Simulation summary

With linear response in r²SCAN, we obtain for TiB (space group Pnma) an electron-phonon coupling strength of 0.29. With DFT-r2SCAN, we obtain for the (11-20) surface of Mn2Fe3Al4 (space group P-3m1) a work function φ of 4.6 eV. Calculations on Zn2CoTa2O8 (space group C2/c) with r²SCAN, Reuss's bound at 300 K yield a r2SCAN Reuss-averaged bulk modulus at 300 K of 126.3 GPa. With r²SCAN+U, we obtain for TiV2O6 (space group Pbcn) a heat of formation of -2.7 eV atom⁻¹.